When the aqueous equilibrium [Cd(SO4)(H2O)5] ⇌ [Cd(SO4)(OH)(H2O)3]⁻ + H2O + H⁺ (ligand, in any protonation state: sulfate) is calculated with r2SCAN-D4/SMD//B3LYP-D4 with 12 explicit outer waters (remark: the same calculation in ωB97M-V/SMD missed its lab check; the method's mean absolute error on like measurements is 2.6 log units), the pKa at 25 °C is 9.9.

When the acid dissociation [Mn(C₆H₅O₂)(H₂O)₄]⁺ ⇌ [Mn(C₆H₄O₂)(H₂O)₄] + H⁺ in water (ligand, in any protonation state: catecholate) is calculated with ωB97M-V/SMD//B3LYP-D4 with no outer waters and a literature proton hydration energy (remark: this method missed its lab check; the method's mean absolute error on like measurements is 4.1 log units), the pKa at 25 °C is 7.5 and the standard Gibbs energy of reaction at 25 °C is 42.7 kJ/mol.

We ran LC-ωPBE-D3(BJ)/SMD//B3LYP-D4 with no outer waters and a literature proton hydration energy on the aqueous-phase deprotonation step [Mn(SO₄)(H₂O)₅] → [Mn(SO₄)(OH)(H₂O)₄]⁻ + H⁺ (ligand, in any protonation state: sulfate) (remark: the same calculation in ωB97M-V/SMD missed its lab check; the method's mean absolute error on like measurements is 4.1 log units) and found that its pKa at 25 °C is 15.1.

When the aqueous equilibrium [Pb(SO4)(H2O)3] + H2O ⇌ [Pb(SO4)(OH)(H2O)3]⁻ + H⁺ (ligand, in any protonation state: sulfate) is calculated with ωB97M-V/SMD//B3LYP-D4 with 12 explicit outer waters (remark: this method missed its lab check; the method's mean absolute error on like measurements is 1.6 log units), the pKa at 25 °C is 7.8 and the standard Gibbs energy of reaction at 25 °C is 44.5 kJ/mol.

When the aqueous protolytic equilibrium [VO(NH₃)(H₂O)₄]²⁺ ⇄ [VO(NH₃)(OH)(H₂O)₃]⁺ + H⁺ is calculated with PBE0-D3(BJ)/SMD//B3LYP-D4 with no outer waters and a literature proton hydration energy (remark: the same calculation in ωB97M-V/SMD missed its lab check; the method's mean absolute error on like measurements is 4.1 log units), the pKa at 25 °C is 1.0.

When the aqueous-phase deprotonation step [Ba(C₄H₄O₆)(H₂O)₆] → [Ba(C₄H₄O₆)(OH)(H₂O)₅]⁻ + H⁺ (ligand, in any protonation state: L-tartrate) is calculated with ωB97M-V/SMD//B3LYP-D4 with no outer waters and a literature proton hydration energy (remark: this method missed its lab check; the method's mean absolute error on like measurements is 4.1 log units), the pKa at 25 °C is 16.3 and the standard Gibbs energy of reaction at 25 °C is 93.3 kJ/mol.

We ran r2SCAN-D4/SMD//B3LYP-D4 with 12 explicit outer waters on the dissociation of [Ru(C₂O₄)₂(H₂O)₂]⁻ into [Ru(C₂O₄)₂(OH)(H₂O)]²⁻ and H⁺ in water (ligand, in any protonation state: oxalate) (remark: the same calculation in ωB97M-V/SMD missed its lab check; the method's mean absolute error on like measurements is 2.6 log units) and found that its pKa at 25 °C is 6.6.

We ran DLPNO-CCSD(T)/CBS//B3LYP-D4 plus ωB97M-V/SMD solvation with no outer waters and a literature proton hydration energy on the aqueous-phase deprotonation step [Pt(C₃H₂O₄)(H₂O)₂] → [Pt(C₃H₂O₄)(OH)(H₂O)]⁻ + H⁺ (ligand, in any protonation state: malonate) (remark: the same calculation in ωB97M-V/SMD missed its lab check; the method's mean absolute error on like measurements is 4.4 log units; a structure keeps a stray imaginary mode) and found that its pKa at 25 °C is 5.4.

We ran ωB97M-V/SMD//B3LYP-D4 with 12 explicit outer waters on the reaction [Ce(SO₄)(H₂O)₇]²⁺ + H₂O = [Ce(SO₄)(OH)(H₂O)₇]⁺ + H⁺ in water (ligand, in any protonation state: sulfate) (remark: this method missed its lab check; the method's mean absolute error on like measurements is 1.6 log units) and found that its pKa at 25 °C is -0.7 and its standard Gibbs energy of reaction at 25 °C is -3.9 kJ/mol.

When the aqueous equilibrium [Sn(H3SiO4)(H2O)4]⁺ ⇌ [Sn(H3SiO4)(OH)(H2O)2] + H2O + H⁺ (ligand, in any protonation state: silicate) is calculated with PBE0-D3(BJ)/SMD//B3LYP-D4 with no outer waters and a literature proton hydration energy (remark: the same calculation in ωB97M-V/SMD missed its lab check; the method's mean absolute error on like measurements is 4.1 log units), the pKa at 25 °C is 1.9.

We ran r2SCAN-D4/SMD//B3LYP-D4 with no outer waters and a literature proton hydration energy on the aqueous reaction [Y(C₄H₄O₆)(H₂O)₅]+ + H₂O ⇄ [Y(C₄H₃O₆)(H₂O)₆] + H+ (ligand, in any protonation state: L-tartrate) (remark: the same calculation in ωB97M-V/SMD missed its lab check; the method's mean absolute error on like measurements is 4.0 log units) and found that its pKa at 25 °C is 10.4.

We ran ωB97M-V/SMD//B3LYP-D4 with 12 explicit outer waters plus a DLPNO-CCSD(T) correction found without them on the acid dissociation [Pd(C₂H₃O₂)(H₂O)₃]⁺ ⇌ [Pd(C₂H₃O₂)(OH)(H₂O)₂] + H⁺ in water (ligand, in any protonation state: acetate) (remark: the same calculation in ωB97M-V/SMD missed its lab check; the method's mean absolute error on like measurements is 1.9 log units) and found that its pKa at 25 °C is 4.3.

When the aqueous equilibrium [AsO2(C2H3O2)(OH)]⁻ ⇌ [AsO3(C2H3O2)]²⁻ + H⁺ (ligand, in any protonation state: acetate) is calculated with PBE0-D3(BJ)/SMD//B3LYP-D4 with 12 explicit outer waters (remark: the same calculation in ωB97M-V/SMD missed its lab check; the method's mean absolute error on like measurements is 2.2 log units; a species may have a lower form), the pKa at 25 °C is 7.6.

When the aqueous protolytic equilibrium [Au(C₂H₃O₂)(H₂O)₃]²⁺ ⇄ [Au(C₂H₃O₂)(OH)(H₂O)₂]⁺ + H⁺ (ligand, in any protonation state: acetate) is calculated with PBE0-D3(BJ)/SMD//B3LYP-D4 with 12 explicit outer waters (remark: the same calculation in ωB97M-V/SMD missed its lab check; the method's mean absolute error on like measurements is 2.2 log units), the pKa at 25 °C is -4.8.

When the aqueous equilibrium [Bi(C2H8N2)(H2O)5]³⁺ ⇌ [Bi(C2H8N2)(OH)(H2O)4]²⁺ + H⁺ (ligand, in any protonation state: ethylenediamine) is calculated with r2SCAN-D4/SMD//B3LYP-D4 with no outer waters and a literature proton hydration energy (remark: the same calculation in ωB97M-V/SMD missed its lab check; the method's mean absolute error on like measurements is 4.0 log units), the pKa at 25 °C is -0.5.

We ran PBE0-D3(BJ)/SMD//B3LYP-D4 with 12 explicit outer waters on the aqueous-phase deprotonation step [Sn(C₂O₄)(H₂O)₂] → [Sn(C₂O₄)(OH)(H₂O)]⁻ + H⁺ (ligand, in any protonation state: oxalate) (remark: the same calculation in ωB97M-V/SMD missed its lab check; the method's mean absolute error on like measurements is 2.2 log units) and found that its pKa at 25 °C is 2.6.